DFT results

Compound; Symmetry; System; Functional; Remark; Result
W(110) (clean surface); -; "reaction MoO2Cl2 → MoO2Cl* + Cl* at a full inhibitor layer of acetylacetone (enol) (bound by Hacac → C5H7O2* + ½ H2; 2.7 per nm²), 1.48 nm² cell"; rev-vdW-DF2//r2SCAN+rVV10; not checked against measurements; ΔE_rxn (separated reactants → adsorbed products) -2.08 eV
P substituting for Al at the Σ5 (210)[001] symmetric tilt grain boundary in L12 Al3Sc; -; 2.68 solute atoms per nm²; r2SCAN meta-GGA; -; "d_min(P-Al) 2.51 Å; d_min(P-Sc) 2.77 Å; Δδn (normal expansion, relative to clean GB) -0.15 Å"
amorphous Al2O3 with 7.2 OH groups/nm²; -; "O atom (in a molecule with no bond to the surface; bonded to C; accepting an H bond from O) of intact adsorbed CF3COOH, coverage 0.90 per nm²"; r2SCAN ΔSCF on r2SCAN+rVV10 geometries; "its lab check passed, but had no case like this; one small patch, and a learned potential made the glass; the surface is metastable, as it has a lower form; at best metastable, as a reacted form is lower"; "O 1s binding energy (referenced to the vacuum level of the adsorbate-free surface, calibrated to one measured line) 537.76 eV; oxygen 1s core-electron binding energy shift (ΔCEBE) from the same level in the substrate 1.73 eV; initial-state component of the O 1s binding energy shift with respect to the substrate line 1.27 eV; O 1s XPS shift due to final-state effects, measured from the substrate's own peak 0.46 eV"
intermetallic CaPd5; P6/mmm; r2SCAN structure; LAK + Boltzmann transport with a constant mean free path; "the same calculation in r2SCAN missed its lab check; the mean Hall coefficient's sign depends on the scattering that is assumed"; "ordinary RH (B ∥ a, B → 0, 295 K) -0.047 ×10⁻¹⁰ m³/C; low-field ordinary RH (295 K, H ∥ c) 1.44 ×10⁻¹⁰ m³/C; ordinary RH at 295 K (low-field limit, directional average, negative if electron-like) 0.449 ×10⁻¹⁰ m³/C"
hydroxylated wurtzite ZnO(0001) (5.6 bridging OH/nm²) following adsorption of 0.9 HCl/nm²; -; 1.08 nm² cell; r2SCAN+rVV10; "a rebuilt layer, which a real surface needn't reach; the polar slab has an unscreened field"; number of broken back bonds per cell 5
single Al adatom on the Al-terminated (112) surface of D0_22-Al3Hf; -; top atoms shifted to the lowest form found in the cut's own cell; DFT (PBEsol); not checked against measurements; E_f^eff at 300 °C (relative to stoichiometric bulk) 0.55 eV
gaseous SeMeBr; -; name: bromo(methyl)selenium; ωB97M-V//ωB97X-D3(BJ); not checked against measurements; "IE_v 8.71 eV; adiabatic IP 8.63 eV; E(neutral) − E(anion) with both at the neutral equilibrium geometry 0.29 eV; EA_ad 1.59 eV; E(neutral) − E(anion) at the anion's equilibrium geometry 2.87 eV"
gas-phase dissociative electron attachment e⁻ + Si(NMe2)2(OMe) → Si(NMe2)(OMe) + NMe2⁻; -; -; r2SCAN-D4//ωB97X-D3(BJ); not checked against measurements; thermochemical reaction threshold ΔE(0 K) 1.51 eV
gas-phase dissociative electron attachment e⁻ + Ru(CNMe) → Ru + CNMe⁻ (as loosely held pieces); -; CNMe: methyl isocyanide; B2GP-PLYP-D3(BJ)//ωB97X-D3(BJ); "not checked against measurements; an atom's spin-orbit lowering may be too small"; thermochemical reaction threshold ΔE(0 K) 2.17 eV
monoclinic (P21/c) ZrO2 with Pr on 6.25% of the cation sites and compensating vacancies on 1.56% of the O sites; -; stress-free, one quasi-random Zr30Pr2O63 cell; DFT-LDA; -; "εr^S (static, mean) 19.9; lowest eigenvalue of the clamped static dielectric tensor 16.4; second-largest principal static permittivity at constant strain 20.7; greatest principal value of the static relative permittivity tensor at zero strain change 22.5"
Ru(0001) (clean surface); -; "reaction Ru(tmm)(CO)3 → Ru(tmm)(CO)2* + CO* (Ru(tmm)(CO)3 = tricarbonyl(trimethylenemethane)ruthenium) at a full inhibitor layer of trimethylamine (bound by NMe3 → C3H8N* + ½ H2; 3.2 per nm²), 1.57 nm² cell, gas at 10 Pa"; transition-state theory on optB88-vdW//r2SCAN+rVV10; "not checked against measurements; from a constrained structure, not a true saddle; other bonds change too; the inhibitors move aside, over an unknown barrier; the top may be a constrained point on the way into the layer; with estimated vibrations"; "log10 of the net rate per site in s⁻¹ at 150 °C, ignoring competing reactions -9.0; log10 of the net rate per site in s⁻¹ at 250 °C, ignoring competing reactions -7.5; log10 of the net rate per site in s⁻¹ at 350 °C, ignoring competing reactions -6.4"
additional scandium atom in the amorphous SiO2 matrix; -; charge +1, Fermi level at mid-gap, mean over cells' lowest sites; r2SCAN meta-GGA; "not checked against measurements; a learned potential made the glass"; "dissolution energy relative to bulk Sc -0.87 eV; solution energy with a gas-phase Sc atom as reference -4.88 eV"
monoclinic HfO2; P21/c; F on O's site next to interstitial H, charge -1, spin 1/2, on the O site with 3 Hf at a mean 2.08 Å, about C1 symmetry, nucleus: O with 4 Hf at 2.12 to 2.28 Å, 2.12 Å from the atom with the most spin; r2SCAN on HSE06 geometries; this charge is never the stable one; "electric quadrupole interaction constant eQV_zz/h of O-17 0.52 MHz; Voronoi atomic spin population ρ 0.078 electrons"
H interstitial at SiO2/4H-SiC interfaces on the two polar faces; -; 0.3 Å into the amorphous SiO2 from interface 2, the C face, (000-1), of 4H-SiC against SiO2, bonded to 1 C + 1 Si at charge +1, bonded to 1 Si at charge -1; HSE06 hybrid DFT; one site in one model; "net spin moment of the cell at charge 0 1 μ_B; d(H–C), shortest bond of the H atom, q = 0 1.085 Å; q_IAO(H), charge state 0 0.19 e; maximum Hirshfeld spin moment on a single atom (Si), charge state 0 0.64 μ_B"
gas-phase reaction [Be(NMe2)2]2 → 2 Be(NMe2)2; -; -; a collision-limit estimate on ωB97M-V//PBE0-D3(BJ); not checked against measurements; "upper-bound log10 k(p→∞) at 200 °C, with k in s⁻¹ -4.6; upper-bound log10 k(p→∞) at 300 °C, with k in s⁻¹ -0.4; upper-bound log10 k(p→∞) at 400 °C, with k in s⁻¹ 2.6"
In-Ga-Zn oxide (amorphous, 4:2:3 metal atomic ratio); -; "O atom (bonded to 2 In and 2 Zn; 3.17 Å from the defect) at an O vacancy (charge +2; the missing O was bonded to 1 In, 1 Ga and 2 Zn; nearest metals Zn at 2.3 Å, Zn at 2.3 Å, Ga at 2.9 Å, Ga at 3.2 Å and In at 3.7 Å)"; r2SCAN meta-GGA; "not checked against measurements; a learned potential made the glass; includes a lasting rearrangement of the glass; without the cell's charged background, about 0.2 eV higher per unit of positive charge; with the core hole its sign may differ"; "O 1s binding energy shift in the initial-state approximation, relative to the O mean in the pristine film 0.45 eV; initial-state contribution to the O 1s binding energy shift, referenced to the same atom with no defect present 0.27 eV"
amorphous-phase InGaZnO4; -; "Zn atom (bonded to 5 O; 2.46 Å from the defect) at interstitial H (charge -1; as a hydroxyl; nearest metals Zn at 2.5 Å, Ga at 2.7 Å, Zn at 2.7 Å, In at 2.8 Å and Zn at 2.8 Å)"; LAK on r2SCAN geometries; "such values missed their lab check; a learned potential made the glass; metals trap two of the electrons, and in HSE06 such forms are almost never as stable as charge +1; includes a lasting rearrangement of the glass"; ⁶⁷Zn C_Q -8.8 MHz
zinc blende AlN with La on 16.7% of the cation sites; -; stress-free, one quasi-random Al40La8N48 cell; DFT-LDA; not checked against measurements; energy relative to the wurtzite phase 135.4 meV per formula unit
reaction cyclo[C(CH2CH3)(SiCl)CHCHCHCH]* → cyclo[C(CH2CH3)(Si)CHCHCHCH]* + Cl* on Ni/Si-terminated NiSi(010) (axes b < a < c); -; -; RPBE//rev-vdW-DF2; not checked against measurements; surface reaction energy ΔE, each adsorbate in its own cell 0.03 eV
gaseous Hf(OiPr)3; -; name: triisopropoxohafnium; B2GP-PLYP-D3(BJ)//ωB97X-D3(BJ); not checked against measurements; "IE_v 5.95 eV; adiabatic IP 5.62 eV; E(neutral) − E(anion) with both at the neutral equilibrium geometry 0.31 eV; EA_ad 0.35 eV; E(neutral) − E(anion) at the anion's equilibrium geometry 0.42 eV"
bare (111) slab of bixbyite-phase In2O3; -; "surface In atom (bonded to 6 O; 1.1 Å below the surface's top heavy atom; one of 3 alike)"; PBEsol ΔSCF on r2SCAN+rVV10 geometries; its calibration, in a metal, may not carry over; vacuum-referenced In 3d5/2 core-level binding energy calibrated against one experimental peak 449.15 eV
wurtzite aluminium nitride; P63mc; V_{Al}-V_{N} complex, charge +3, spin 3/2, about Cs symmetry, nucleus: N with 3 Al at 1.88 to 1.90 Å, with the most spin, mean of 3 alike; HSE06 hybrid DFT; "a state with opposed spins is lower; the ground state is unsure"; "¹⁴N Fermi contact hyperfine constant 8.60 MHz; b(¹⁴N) in A∥ = a + 2b 12.6 MHz; ¹⁴N quadrupole coupling constant e²qQ/h 5.80 MHz; EFG asymmetry parameter η 0.02; Voronoi atomic spin population ρ 0.857 electrons; site-projected net spin of s character (PAW sphere) 0.020 electrons"
fully H-covered 4H-SiC(0001) (one adatom on each surface Si site); -; "O atom (in H2O, which has no bond to the surface; bonded to 2 H; accepting an H bond from O) of reacted H2O2 (split into OH (with H from the slab, on Si) and H2O (with no bond to the surface)), coverage 1.02 per nm²"; r2SCAN ΔSCF on r2SCAN+rVV10 geometries; other products may be lower; O 1s binding energy (referenced to the vacuum level of the adsorbate-free surface, calibrated to one measured line) 539.29 eV
β-Si3N4(0001) with 6.0 NH2 and 6.0 NH per nm²; -; etch step (*N)2(*NH)SiF + FNO(g) → (*N)2SiF2 + *NH(NO) (FNO breaking the Si-N back bond (to *NH)), 1.50 nm² cell; transition-state theory on r2SCAN+rVV10; "this method missed its lab check on barriers; a lower path may exist"; "log10 of the reaction rate per free site (s⁻¹) from the gas at 1 Torr and 25 °C -18.6; log10 of the reaction rate per free site (s⁻¹) from the gas at 1 Torr and 250 °C -10.6; log10 of the reaction rate per free site (s⁻¹) from the gas at 1 Torr and 600 °C -6.2; log10 of the first-order rate constant in s⁻¹ for reaction of the adsorbed reactant at 25 °C -12.9; log10 of the first-order rate constant in s⁻¹ for reaction of the adsorbed reactant at 250 °C -2.7; log10 of the first-order rate constant in s⁻¹ for reaction of the adsorbed reactant at 600 °C 2.7"
bare Co(0001) slab; -; "surface Co atom (bonded to H and 9 Co; level with the adsorbate-free surface's top heavy atom; one of 2 alike) beside reacted PH3 (split into PH2 (on Co) and H (on Co)), coverage 1.19 per nm²"; RPBE ΔSCF on r2SCAN+rVV10 geometries; "its lab check passed, but had no case like this; its calibration, in a metal, may not carry over; other products may be lower; about the mean of a spin-split line"; binding energy Eb of the cobalt 2p3/2 level with respect to the Fermi energy after calibration to one experimental line 778.16 eV
amorphous In-Ga-Zn oxide (In:Ga:Zn = 1:1:2); -; "In atom (bonded to 5 O; to 6 O without the defect; 3.89 Å from the defect) at an O vacancy (charge +2; the missing O was bonded to 2 In and 1 Ga; nearest metals In at 2.2 Å, Ga at 2.5 Å, In at 2.5 Å, Zn at 3.4 Å and In at 3.9 Å)"; r2SCAN meta-GGA; "not checked against measurements; a learned potential made the glass; includes a lasting rearrangement of the glass; without the cell's charged background, about 0.2 eV higher per unit of positive charge; with the core hole its sign may differ"; "In 1s binding energy shift in the initial-state approximation, relative to the In mean in the pristine film 0.61 eV; initial-state contribution to the In 1s binding energy shift, referenced to the same atom with no defect present 0.30 eV"
splitting of a free NiF2 molecule into neutral NiF and F fragments; -; -; ωB97M-V//ωB97X-D3(BJ); not checked against measurements; bond dissociation energy at 0 K 5.02 eV
a-InZnO (In:Zn = 1:3); -; Zn atom (bonded to 4 O at 1.94 to 1.99 Å), defect-free, quenched sample 3; LAK on r2SCAN geometries; "such values missed their lab check; a learned potential made the glass; the sign means little, as η is near 1"; ⁶⁷Zn C_Q 14.3 MHz
zinc-blende indium monoarsenide; F-43m; point defect Na_{In}; r2SCAN+rVV10; -; "shortest Na–As bond length, q = -1 2.67 Å; off-center displacement of Na (charge state -1) 0.58 Å"
oxygen interstitial (O_i) in a-In-Ga-Zn-O with In:Ga:Zn = 5:1:3; -; at a site where it rests at charge 0 as a peroxide ion, with O bonded to Zn at 2.02 Å, Zn at 2.10 Å, In at 2.23 Å, and O bonded to Zn at 2.00 Å, In at 2.31 Å; HSE06 (relaxed in HSE06); "a learned potential made the glass; not checked against measurements, and a related check on crystals missed; one site in one model"; "(0/−) charge transition level below the CBM 0.71 eV; (−/2−) charge transition level below the CBM 1.07 eV; (0/2−) charge transition level above the VBM 1.27 eV; (0/−) charge transition level above the VBM 1.44 eV; (−/2−) charge transition level above the VBM 1.09 eV"
the gas-phase dissociation SiMe2Et → SiMe2 + C2H5; -; -; B2GP-PLYP-D3(BJ)//ωB97X-D3(BJ); not checked against measurements; bond dissociation energy at 0 K 2.52 eV
HMe-amd adsorbed on Si-terminated NiSi2(111); -; HMe-amd: N,N'-dimethylacetamidine; r2SCAN+rVV10//rev-vdW-DF2; the same calculation in rev-vdW-DF2 missed its lab check; "adsorption energy E_ads (negative = bound) -1.63 eV; formation energy referenced to gas-phase CH4, NH3 and H2 3.51 eV"